Calculated properties

We ran GGA-PBEsol on trigonal InBPAs [P3m1] and found that its heat of formation is 0.2 eV atom⁻¹.

We ran SevenNet-l3i5 (machine-learned potential) on hexagonal FeAl2Si [P63/mmc] and found that its heat of formation is -0.4 eV atom⁻¹.

We ran rSCAN on trigonal BaAu2AgZn2 [P-3m1] (remark: doubtful: it includes the strain energy of another functional's geometry) and found that its heat of formation is -0.4 eV atom⁻¹.

When hexagonal YNi2Ge [P63/mmc] is calculated with SevenNet-0 (machine-learned potential), the heat of formation is -0.6 eV atom⁻¹.

When hexagonal Ta3ZrN4 [P-6m2] is calculated with HSE (remark: doubtful: it includes the strain energy of another functional's geometry), the heat of formation is -1.3 eV atom⁻¹.

When hexagonal Cs2Be2PAs [P-6m2] is calculated with GGA-PBEsol, the heat of formation is -0.3 eV atom⁻¹.

We ran HSE on cubic Ba2CdIn [Fm-3m] and found that its heat of formation is -0.4 eV atom⁻¹.

We ran GGA-PBEsol on tetragonal CaCu2SiP [I4mm] and found that its heat of formation is -0.6 eV atom⁻¹.

When rhombohedral LuAlCO [R-3m] is calculated with SOGGA11, the heat of formation is -1.7 eV atom⁻¹.

When tetragonal ordered Sn0.1Si0.9 [I-4] is calculated with r²SCAN (remark: doubtful: it includes the strain energy of another functional's geometry), the heat of formation is 0.0 eV atom⁻¹.

When orthorhombic La2Au3Sb [Pmm2] is calculated with vdW-DF-C09 (remark: doubtful: it includes the strain energy of another functional's geometry), the heat of formation is -0.8 eV atom⁻¹.

We ran SevenNet-0 (machine-learned potential) on monoclinic Ag5BiF8 [C2/m] and found that its heat of formation is -1.3 eV atom⁻¹.

We ran GGA-PBEsol on cubic BaSrYAsO6 [F-43m] and found that its heat of formation is -2.7 eV atom⁻¹.

When rhombohedral ordered Cd0.75Mg0.25Se [R3m] is calculated with GGA-PBEsol, the heat of formation is -0.7 eV atom⁻¹.

We ran vdW-DF3-opt2 on orthorhombic BaS3 [Aea2] and found that its heat of formation is -1.3 eV atom⁻¹.

When monoclinic Mn6Bi3Se2S [C2/m] is calculated with GGA-PBEsol (remark: not the ground state), the heat of formation is 0.0 eV atom⁻¹.

We ran GGA-PBEsol on trigonal HgZn3S3Se [P3m1] and found that its heat of formation is -0.6 eV atom⁻¹.

When rhombohedral SiSTe [R-3m] is calculated with vdW-DF-cx (remark: doubtful: it includes the strain energy of another functional's geometry), the heat of formation is -0.3 eV atom⁻¹.

We ran PET-OMAD-S (machine-learned potential) on Rb4Br3I [Cmmm] and found that its heat of formation is -1.8 eV atom⁻¹.

When tetragonal Mg2IrPtCu4 [I4/mmm] is calculated with SevenNet-l3i5 (machine-learned potential), the heat of formation is -0.2 eV atom⁻¹.

When rhombohedral TiMoCN [R-3m] is calculated with r²SCAN, the heat of formation is -0.8 eV atom⁻¹.

We ran LDA on K2InH5 [P4/mmm] and found that its heat of formation is -0.2 eV atom⁻¹.

When tetragonal Zr2Bi [I4/mmm] is calculated with WC (remark: doubtful: it includes the strain energy of another functional's geometry), the heat of formation is -0.4 eV atom⁻¹.

When hexagonal ZnMoN2 [P63mc] is calculated with RPA@r2SCAN (remark: doubtful: it includes the strain energy of another functional's geometry), the heat of formation is -0.3 eV atom⁻¹.